Experiment gives FeTe2 (Pnnm) a formation enthalpy of -17.2 kcal/mol (298 K). We ran r2SCAN on iron ditelluride in Pa-3, #205 and found that its ΔH<sub>f</sub> is -0.04 eV per atom.
Experiment gives LiI(H2O)1 (phase not stated) a formation enthalpy of -141.09 kcal/mol (298 K). When LiI·H<sub>2</sub>O in Pmma, #51 is calculated with r²SCAN+rVV10, the ΔH<sub>f</sub> is -1.23 eV per atom.
We ran r2SCAN on PtMg<sub>2</sub>SrLi<sub>2</sub> in P-3m1, #164 and found that its ΔH<sub>f</sub> is -0.41 eV per atom.
When Mg3TeO6 in R-3 is calculated with r2SCAN, the ΔH<sub>f</sub> is -2.34 eV per atom.